Simulation summary

compound	symmetry	case	functional	remark	result	measured
rhombohedral AlNV6	R-3, rhombohedral	-	EV93	-	density of electronic states g(E) within roughly 0.4 eV on either side of the Fermi level 0.971 states/eV per atom	-
orthorhombic MoSe3TaTe	Pmm2, orthorhombic	-	rVV10	doubtful: the cell's symmetry or starting geometry may have kept it from a lower structure	density of electronic states g(E) within roughly 0.4 eV on either side of the Fermi level 0.651 states/eV per atom	-
orthorhombic Fe2Pd7	Fmmm, orthorhombic	-	r2SCAN meta-GGA	-	density of electronic states g(E) within roughly 0.4 eV on either side of the Fermi level 0.629 states/eV per atom; near-E_F spin polarization -52.70 %; max. atomic spin moment m_s 3.567 Bohr magnetons	-
RuNi2Cu	Cm	-	GGA-PBEsol	-	density of electronic states g(E) within roughly 0.4 eV on either side of the Fermi level 1.364 states/eV per atom; near-E_F spin polarization -14.09 %; max. atomic spin moment m_s 0.360 Bohr magnetons	-
Ca2Ir4ZnGa3	P-4m2	Al substituting for Ga (5-fold site), 6.67% Al	HSE06 hybrid DFT	-	density of electronic states g(E) within roughly 0.4 eV on either side of the Fermi level 0.281 states/eV per atom	-
CoNi2Ga6	P-3m1	neutral Ni vacancy, 36-atom cell	r2SCAN meta-GGA	-	density of electronic states g(E) within roughly 0.4 eV on either side of the Fermi level 0.487 states/eV per atom	-
Ir3Ni	P-6m2	neutral Ir vacancy (next to 12 Ir), 36-atom cell	r2SCAN+SOC	-	density of electronic states g(E) within roughly 0.4 eV on either side of the Fermi level 1.276 states/eV per atom	-
hexagonal PtSn2Ti6	P-62m, hexagonal	neutral Pt on the Ti site (14-fold site), 27-atom simulation cell	HLE17	-	density of electronic states g(E) within roughly 0.4 eV on either side of the Fermi level 1.293 states/eV per atom	-
rhombohedral AgInSe2	R-3m, rhombohedral	Ru at the Ag position, 1 out of 13	GGA-PBEsol	-	density of electronic states g(E) within roughly 0.4 eV on either side of the Fermi level 0.329 states/eV per atom	-
trigonal Hf2Se4TaTe2	P3m1, trigonal	P at the Te position (next to 3 Hf), 1 out of 8	r2SCAN+D3(BJ)	-	density of electronic states g(E) within roughly 0.4 eV on either side of the Fermi level 0.309 states/eV per atom	-
monoclinic CuLa2Pd2	C2/m, monoclinic	-	r2SCAN meta-GGA	-	density of electronic states g(E) within roughly 0.4 eV on either side of the Fermi level 0.715 states/eV per atom	-
corundum-type V2O3	R-3c	-	GAM	-	density of electronic states g(E) within roughly 0.4 eV on either side of the Fermi level 0.716 states/eV per atom; near-E_F spin polarization 99.33 %; max. atomic spin moment m_s 1.981 Bohr magnetons	ordered moment 1.2 μB (for V)
monoclinic IrO5SrZn	C2/c, monoclinic	-	BEEF-vdW	-	density of electronic states g(E) within roughly 0.4 eV on either side of the Fermi level 0.469 states/eV per atom; near-E_F spin polarization -1.72 %; max. atomic spin moment m_s 1.123 Bohr magnetons	-
monoclinic Ca2SrZn2	C2/m, monoclinic	Na at the Sr position, 1 out of 5	vdW-DF2	-	density of electronic states g(E) within roughly 0.4 eV on either side of the Fermi level 0.854 states/eV per atom	-
monoclinic AlGa2N3Zr6	C2/m, monoclinic	-	r2SCAN meta-GGA	-	density of electronic states g(E) within roughly 0.4 eV on either side of the Fermi level 0.360 states/eV per atom; Voigt–Reuss–Hill shear modulus 84.63 GPa; modulus of elasticity (Hill average) 213.5 GPa; mixing energy relative to Zr2GaN and Zr2AlN in the R-3m structure 4.837 meV per atom; Hill-averaged Poisson ratio 0.262; v_L (polycrystal) 6.367 km/s	-
SrPtZn	P-6m2	Hg substituting for Zn, 1 in 8	optB88-vdW	-	density of electronic states g(E) within roughly 0.4 eV on either side of the Fermi level 0.387 states/eV per atom	-
orthorhombic AsRu6Ti5	Immm, orthorhombic	-	r2SCAN meta-GGA	-	density of electronic states g(E) within roughly 0.4 eV on either side of the Fermi level 0.530 states/eV per atom	-
rhombohedral AgPd2Sn4	R-3m, rhombohedral	-	HSE06 hybrid DFT	-	density of electronic states g(E) within roughly 0.4 eV on either side of the Fermi level 0.327 states/eV per atom	-
Heusler Co2MnSn	-	Sb at the Mn position, 1 out of 8	DFT-LDA	-	density of electronic states g(E) within roughly 0.4 eV on either side of the Fermi level 0.461 states/eV per atom; near-E_F spin polarization 27.39 %; net spin magnetisation per cell 38.26 Bohr magnetons; max. atomic spin moment m_s 3.504 Bohr magnetons	-
LaCoAl	Pbcm	-	vdW-DF-C09	-	density of electronic states g(E) within roughly 0.4 eV on either side of the Fermi level 0.796 states/eV per atom	-
tetragonal AuGaSrZn2	I4mm, tetragonal	-	r2SCAN+SOC	-	density of electronic states g(E) within roughly 0.4 eV on either side of the Fermi level 0.433 states/eV per atom	-
cubic Ba2GaSn6	Fm-3m, cubic	Si at the Ga position, 1 out of 4	r2SCAN+SOC	-	density of electronic states g(E) within roughly 0.4 eV on either side of the Fermi level 0.478 states/eV per atom	-
tetragonal In3NSb2	I-4m2, tetragonal	neutral In vacancy (next to 4 Sb), 30-atom simulation cell	HISS	-	density of electronic states g(E) within roughly 0.4 eV on either side of the Fermi level 0.162 states/eV per atom	-
PtTe	R-3m	Sn substituting for Te, 1 in 14	rVV10	-	density of electronic states g(E) within roughly 0.4 eV on either side of the Fermi level 0.498 states/eV per atom	-
orthorhombic As2GaIn3N2	Cmm2, orthorhombic	neutral N vacancy, 32-atom simulation cell	GGA-PBEsol	-	density of electronic states g(E) within roughly 0.4 eV on either side of the Fermi level 0.211 states/eV per atom	-
hexagonal GaPtSr	P-6m2, hexagonal	Hg at the Ga position, 1 out of 8	r2SCAN meta-GGA	-	density of electronic states g(E) within roughly 0.4 eV on either side of the Fermi level 0.549 states/eV per atom	-
Nb7V	I4/mmm	neutral Nb vacancy (next to 13 Nb and 1 V), 32-atom cell	r2SCAN meta-GGA	-	density of electronic states g(E) within roughly 0.4 eV on either side of the Fermi level 1.367 states/eV per atom	-
orthorhombic As3Ga4N	Amm2, orthorhombic	Zn at the Ga position (next to 2 N), 1 out of 16	GGA-PBEsol	-	density of electronic states g(E) within roughly 0.4 eV on either side of the Fermi level 0.178 states/eV per atom	-
NiAs-type PdTe	-	-	AM05	-	density of electronic states g(E) within roughly 0.4 eV on either side of the Fermi level 0.531 states/eV per atom	-
Pt9In2Bi	P4/mmm	-	HSE06 hybrid DFT	-	density of electronic states g(E) within roughly 0.4 eV on either side of the Fermi level 0.380 states/eV per atom	-
hexagonal Cu6GaZn	P-6m2, hexagonal	-	r2SCAN meta-GGA	-	density of electronic states g(E) within roughly 0.4 eV on either side of the Fermi level 0.281 states/eV per atom	-
CrB-type BNi	-	S at the B position, 1 out of 12	r2SCAN meta-GGA	-	density of electronic states g(E) within roughly 0.4 eV on either side of the Fermi level 0.381 states/eV per atom	-